DFT results

Q: What does r2SCAN molecular dynamics give for one impact of a neutral 4 eV Xe atom on pristine Pt(111) (at peak projectile force in an impact at 45° to the surface normal on a slab at 0 K, incoming line at perpendicular distances of 1.08 and 1.87 Å from two uppermost Pt atoms) (remark: one trajectory, not a mean)?
A: The force on the incident particle is 4.7 eV/Å, the separation between the projectile and its nearest Pt neighbour is 2.41 Å, the depth of the projectile relative to the highest host atom (positive below, negative above) is -1.97 Å and the projectile's kinetic energy is 1.93 eV.

Q: What does r2SCAN molecular dynamics give for one impact of a neutral 25 eV Ar atom on Si(100)-(2×1), with one Br on each dimer atom (incident along the normal, on a line that passes 0.53 Å from Si 2.5 Å below the top and 1.39 Å from Si 3.8 Å below the top, slab at 0 K, at the moment of the greatest force on the projectile) (remark: one trajectory, not a mean)?
A: The force on the incident particle is 22.8 eV/Å, the separation between the projectile and its nearest Si neighbour is 1.64 Å, the depth of the projectile relative to the highest host atom (positive below, negative above) is 1.08 Å and the projectile's kinetic energy is 6.80 eV.

Task: estimate the r2SCAN molecular dynamics result for one impact of a neutral 5 eV Ar atom on graphite (0001) (at peak projectile force in an impact at 45° to the surface normal on a slab at 0 K, incoming line at perpendicular distances of 1.26 and 0.43 Å from two uppermost C atoms) (remark: one trajectory, not a mean).
Answer: force on the incident particle 5.2 eV/Å, separation between the projectile and its nearest C neighbour 2.31 Å and depth of the projectile relative to the highest host atom (positive below, negative above) -2.10 Å

Task: estimate the r2SCAN molecular dynamics result for one impact of a neutral 25 eV F atom on pristine Mo(110) (incident along the normal, on a line that passes 0.87 Å from Mo at the top and 0.84 Å from Mo 2.1 Å below the top, slab at 0 K, at the moment of the greatest force on the projectile) (remark: one trajectory, not a mean).
Answer: force on the incident particle 71.4 eV/Å, separation between the projectile and its nearest Mo neighbour 1.29 Å, depth of the projectile relative to the highest host atom (positive below, negative above) -0.86 Å and projectile's kinetic energy 13.06 eV

Task: estimate the r2SCAN molecular dynamics result for one impact of a neutral 25 eV He atom on pristine W(100) (incident along the normal, on a line that passes 0.46 Å from W at the top and 1.80 Å from W 1.5 Å below the top, slab at 0 K, at the moment of the greatest force on the projectile) (remark: one trajectory, not a mean).
Answer: force on the incident particle 94.8 eV/Å, separation between the projectile and its nearest W neighbour 1.02 Å, depth of the projectile relative to the highest host atom (positive below, negative above) -0.87 Å and projectile's kinetic energy 4.43 eV

Q: What does r2SCAN molecular dynamics give for one impact of a neutral 50 eV Ar atom on clean (1̄11) surface of monoclinic HfO₂ (incident along the normal, aimed at a point 0.1 Å from the highest Hf atom, on a line that passes 1.69 Å from O at the top and 0.10 Å from Hf 0.9 Å below the top, slab at 0 K, at the moment of the greatest force on the projectile) (remark: the pseudopotentials make the closest collision's repulsion too high; one trajectory, not a mean)?
A: The force on the incident particle is 148.4 eV/Å, the separation between the projectile and its nearest Hf neighbour is 1.37 Å, the depth of the projectile relative to the highest host atom (positive below, negative above) is -0.42 Å and the projectile's kinetic energy is 2.25 eV.